Crystal & Symmetry & Functional & Remark & Lowest photon energy with direct absorption coefficient α_dir ≥ 1 μm⁻¹ [eV] & Theoretical energy difference ΔE (absorption onset minus band gap) [eV] & Lowest photon energy with direct absorption coefficient α_dir ≥ 10 μm⁻¹ [eV] & Absorption coefficient at 589 nm from direct transitions [per μm] & Ideal PCE at 0.5 μm absorber thickness (direct transitions only) [%] \\
\hline
Na3Nd2YS6 & C2/m & r2SCAN shifted to the HSE06 gap & 4f levels left out & 3.79 & 0.65 & 3.85 & 0.00 & 0.4 \\